{"compound": "K₂PdTe₂ (potassium palladium telluride)", "space_group": "#71", "system": "(130) face", "method": "r2SCAN+rVV10", "surface energy σ [J/m^2]": 0.44}
{"compound": "Zr₂Ta₃Hg₂C₄ (zirconium tantalum mercury carbide)", "space_group": "#164", "system": "(0001) face", "method": "DFT (r2SCAN)", "surface energy σ [J/m^2]": 0.91}
{"compound": "Li3Ti3V5Co8Si8", "space_group": "R3m", "system": "(10-11) surface, no spin", "method": "DFT (r2SCAN)", "remark": "may be polar", "surface energy σ [J/m^2]": 2.11}
{"compound": "hexagonal Ga₂S₃(10-10) surface", "method": "DFT (r2SCAN)", "surface energy σ [J/m^2]": 0.49}
{"compound": "NaLa(CN₂)₂(112) surface", "space_group": "#97", "method": "DFT (r2SCAN)", "surface energy σ [J/m^2]": 0.59}
{"compound": "Li6MgTe4", "space_group": "P-4m2", "system": "(118) surface", "method": "DFT (r2SCAN)", "surface energy σ [J/m^2]": 0.36}
{"compound": "GaO", "space_group": "Pbca", "system": "(021) surface", "method": "DFT (r2SCAN)", "surface energy σ [J/m^2]": 1.26}
{"compound": "intermetallic Mg₃Pt(111) surface", "space_group": "#221", "method": "DFT (r2SCAN)", "surface energy σ [J/m^2]": 0.95}
{"compound": "Li₁₆Zn₈Al₁₆Se₃₇S₂(010) surface", "space_group": "#1", "method": "r2SCAN+rVV10", "surface energy σ [J/m^2]": 0.64}
{"compound": "TiGe₂ (titanium germanide)", "space_group": "#63", "system": "(010) face", "method": "DFT (r2SCAN)", "surface energy σ [J/m^2]": 1.32}
{"compound": "HfW6O12", "space_group": "R-3", "system": "(3-1-21) surface", "method": "DFT (r2SCAN)", "surface energy σ [J/m^2]": 1.57}
{"compound": "BaRh2Sn", "space_group": "P63/mmc", "system": "(0001) surface", "method": "DFT (r2SCAN)", "surface energy σ [J/m^2]": 0.76}
{"compound": "intermetallic V₃Re₂Os₂Al(101) surface", "space_group": "#139", "method": "DFT (r2SCAN)", "surface energy σ [J/m^2]": 3.44}
{"compound": "TiWFe₂Os₂Al₂(102) surface", "space_group": "#122", "system": "spin-unpolarized", "method": "DFT (r2SCAN)", "surface energy σ [J/m^2]": 3.12}
{"compound": "Ti₂BN(10-1) surface", "space_group": "#11", "method": "DFT (r2SCAN)", "surface energy σ [J/m^2]": 2.54}
{"compound": "Ba₃GaN₃ (barium gallium nitride)", "space_group": "#176", "system": "(10-12) face", "method": "DFT (r2SCAN)", "surface energy σ [J/m^2]": 0.49}
{"compound": "intermetallic Mn₂FeRh₄Sn(001) surface", "space_group": "#59", "method": "DFT (r2SCAN)", "surface energy σ [J/m^2]": 1.65}
{"compound": "SiC(11-20) surface", "space_group": "#160", "method": "DFT (r2SCAN)", "surface energy σ [J/m^2]": 3.03, "experimental value": "SiC (hexagonal, P63mc): mean surface energy = 3 J/m²"}
{"compound": "AgPd₇O₁₂ (silver palladium oxide)", "space_group": "#10", "system": "(101) face", "method": "DFT (r2SCAN)", "surface energy σ [J/m^2]": 1.37}
{"compound": "Nb₂N₃ (niobium nitride)", "space_group": "#115", "system": "(100) face", "method": "DFT (PBEsol)", "surface energy σ [J/m^2]": 1.90}
{"compound": "ZnGa₂TeSe₃(011) surface", "space_group": "#1", "method": "r2SCAN+rVV10", "surface energy σ [J/m^2]": 0.58}
{"compound": "Li₂In₂GeSe₆(201) surface", "space_group": "#9", "method": "r2SCAN+rVV10", "surface energy σ [J/m^2]": 0.45}
{"compound": "Gd₂Si₂O₇(010) surface", "space_group": "#14", "method": "DFT (r2SCAN)", "surface energy σ [J/m^2]": 0.90}
{"compound": "ScRhTe (scandium rhodium telluride)", "space_group": "#186", "system": "(21-30) face", "method": "DFT (r2SCAN)", "surface energy σ [J/m^2]": 0.77}
{"compound": "GdBi₇In₈S₂₄ (gadolinium bismuth indium sulfide)", "space_group": "#8", "system": "(110) face", "method": "r2SCAN+rVV10", "surface energy σ [J/m^2]": 0.47}
{"compound": "La4Pd6O19", "space_group": "I23", "system": "(110) surface", "method": "DFT (r2SCAN)", "surface energy σ [J/m^2]": 1.28}
{"compound": "CuVS₃ (copper vanadium sulfide)", "space_group": "#20", "system": "(100) face", "method": "DFT (r2SCAN)", "surface energy σ [J/m^2]": 0.05}
{"compound": "ScZrAl19B42", "space_group": "Pm", "system": "(010) surface", "method": "DFT (r2SCAN)", "surface energy σ [J/m^2]": 1.54}
{"compound": "BeAl2C2", "space_group": "R3m", "system": "(0001) surface", "method": "DFT (r2SCAN)", "remark": "may be polar", "surface energy σ [J/m^2]": 1.56}
{"compound": "intermetallic MoGaAl(010) surface", "space_group": "#43", "method": "DFT (r2SCAN)", "surface energy σ [J/m^2]": 1.61}
{"compound": "Na4MgGa2SnO8", "space_group": "P2/m", "system": "(121) surface", "method": "r2SCAN+rVV10", "surface energy σ [J/m^2]": 0.97}
{"compound": "Pd2CuSb", "space_group": "Fm-3m", "system": "(111) surface", "method": "DFT (r2SCAN)", "surface energy σ [J/m^2]": 1.05}